DFT results

We ran LAK on Hg2ZnSb2 (P3m1) and found that its calculated band gap is 0.0 eV.